Task: estimate the DFT (r2SCAN) result for L12 Mn3Ge (Pm-3m).
Answer: ΔH_f -0.13 eV/atom

Q: What does DFT (r2SCAN) give for CrMnSb2 (P-3m1)?
A: The K_0 is 67 GPa.

Q: What does r2SCAN+rVV10 give for the (11-22) surface plane of Fe3Hf2Si (P63/mmc)?
A: The work function φ is 4.00 eV.

Q: What does r2SCAN+rVV10 give for OsSnTh2 (P4/mmm)?
A: The calculated band gap E_g is 0.00 eV.